DFT results

Crystal	Symmetry	Theory	Remark	TiO<sub>2</sub>–VO<sub>2</sub> mixing energy (Pbca endmembers as reference) [meV per atom]
TiVO<sub>4</sub>	P2<sub>1</sub>2<sub>1</sub>2<sub>1</sub>, orthorhombic	BEEF-vdW	doubtful: it includes the strain energy of another functional's geometry	15.05
Ti<sub>5</sub>V<sub>3</sub>O<sub>16</sub>	P1, triclinic	HSE12s	doubtful: it includes the strain energy of another functional's geometry	6.728